Within r²SCAN+rVV10, the reaction HF(g) → HF(surface, split or whole) on F-capped α-cristobalite SiO2 (101) facet (4.9 F per nm² before adsorption) loaded with 4.9 adsorbed HF per nm² (1.63 nm² surface cell) (remark: not checked against measurements; a rebuilt layer, which a real surface needn't reach) is found to have a mean reaction energy (from zero up to this coverage) of -0.62 eV and a mean reaction energy (from 3.7 per nm² up to this coverage) of -0.76 eV.
Within RPBE//r²SCAN+rVV10, the reaction Cl(g) → Cl(surface) on initially bare NiAl(110), after adsorbing 4.3 Cl per nm² (0.92 nm² cell) (remark: r2SCAN+rVV10 missed its lab check) is found to have a mean reaction energy (from zero up to this coverage) of -2.78 eV.
Within rev-vdW-DF2//r²SCAN+rVV10, the reaction 1/2 N2(g) → N(surface) on initially bare Cu(110), after adsorbing 5.6 N per nm² (0.72 nm² cell) (remark: r2SCAN+rVV10 missed its lab check; a rebuilt layer, which a real surface needn't reach) is found to have a mean reaction energy (from zero up to this coverage) of 0.59 eV and a mean reaction energy (from 2.8 per nm² up to this coverage) of 0.36 eV.
Within RPBE//r²SCAN+rVV10, the reaction O(surface) + F2(g) → 2 F(surface) + 1/2 O2(g) on rearranged form of fluorinated β-Ga2O3(010), with terminal F and bridging F, after replacing 2.9 O per nm² by 2 F each (1.37 nm² cell) (remark: not checked against measurements; a rebuilt layer, which a real surface needn't reach) is found to have a mean reaction energy (from zero up to this coverage) of -3.73 eV.
Within r²SCAN+rVV10, the reaction 1/2 O2(g) → O(surface) on O-covered Ru(0001) at a coverage of 4.0 O atoms/nm², starting from the clean surface (0.76 nm² surface cell) (remark: this method missed its lab check) is found to have a mean reaction energy (from zero up to this coverage) of -3.28 eV and a mean reaction energy (from 1.3 per nm² up to this coverage) of -3.28 eV.
Within HSE06//r²SCAN+rVV10, the reaction HCl(g) → HCl(surface, split or whole) on otherwise bare amorphous InGaZnO4 slab carrying 6.0 adsorbed HCl per nm² (1.16 nm² surface cell) (remark: not checked against measurements; a rebuilt layer, which a real surface needn't reach; one patch of a glass that a learned potential made) is found to have a mean reaction energy (from zero up to this coverage) of -1.64 eV and a mean reaction energy (from 3.4 per nm² up to this coverage) of -1.14 eV.
The reaction H(g) → H(surface) on initially bare AlN(10-10), after adsorbing 19.4 H per nm² (0.93 nm² cell) was studied in RPBE//r²SCAN+rVV10 (remark: not checked against measurements; a rebuilt layer, which a real surface needn't reach), where its mean reaction energy (from zero up to this coverage) equals -2.56 eV.
The reaction O(surface) + F2(g) → 2 F(surface) + 1/2 O2(g) on reorganized amorphous Al2O3 surface with F after removal of 0.9 O/nm² and addition of 2 F in place of each (1.11 nm² surface cell) was studied in RPBE//r²SCAN+rVV10 (remark: not checked against measurements; one patch of a glass that a learned potential made), where its mean reaction energy (from zero up to this coverage) equals -4.27 eV.
Within r²SCAN+rVV10, the reaction OH(surface) + HF(g) → F(surface) + H2O(g) on hydroxylated bixbyite In2O3(111), with 3.4 bridging OH per nm², after replacing 0.6 OH per nm² by F (1.78 nm² cell) (remark: not checked against measurements) is found to have a mean reaction energy (from zero up to this coverage) of -0.41 eV.
The reaction 1/2 H2(g) → H(surface) on H-covered Ni(111) at a coverage of 1.6 H atoms/nm², starting from the clean surface (0.62 nm² surface cell) was studied in rev-vdW-DF2//r²SCAN+rVV10 (remark: r2SCAN+rVV10 missed its lab check), where its mean reaction energy (from zero up to this coverage) equals -0.53 eV.
Within HSE06//r²SCAN+rVV10, the reaction OH(surface) + 1/2 F2(g) → F(surface) + 1/2 O2(g) + 1/2 H2(g) on m-HfO2(001) with 7.6 bridging OH nm⁻², after F substitution of 0.9 OH nm⁻² (1.05 nm² surface cell) (remark: not checked against measurements) is found to have a mean reaction energy (from zero up to this coverage) of -0.78 eV.
Within r²SCAN+rVV10, the reaction HCl(g) → Cl(surface) + 1/2 H2(g) on initially clean Si(100)-p(2×2) with buckled dimers after adsorption of 10.2 Cl atoms per nm² (1.18 nm² surface cell) (remark: this method missed its lab check on metals; a rebuilt layer, which a real surface needn't reach) is found to have a mean reaction energy (from zero up to this coverage) of -1.42 eV.